Simulation summary

Formula & Space group & Theory & Cell volume per atom [A^3/atom] \\
\hline
NbNi2Al & P4/mmm & HSE & 13 \\